Q: What does r²SCAN on HSE06 geometries give for the (As(Si) + B(C)) complex in 4H-CSi (4H polytype, charge +1, spin 1/2, on the quasi-cubic site of C and the quasi-cubic site of Si, about C1 symmetry, nucleus: Si with 3 C at 1.87 to 1.90 Å and 1 B at 2.00 Å, 2.0 Å from the atom with the most spin) (remark: probably depends on the cell's size; the isotropic part lacks core polarization)?
A: The isotropic hyperfine constant a(²⁹Si) is -3.06 MHz and the anisotropic HF interaction constant b for ²⁹Si (defined by A∥ = a + 2b) is -12.3 MHz.